Formula, Symmetry, Theory, Magnetic moment [μB/atom]
BaMg2Br6, P-31m, r²SCAN+rVV10, 0.00
BeH2, C222, hybrid DFT (HSE06), 0.00
CaFeSi, P4/nmm, r²SCAN+rVV10, 0.00
BiI3, P63/m, DFT-PBE, 0.00